* Cs2AcLaS3O (Pm): r2SCAN average distance from the O site to its 3 nearest neighbors 2.475 Å
* HfSnO4 (C2/m): r2SCAN+D3(BJ) average distance from the O site to its 3 nearest neighbors 2.095 Å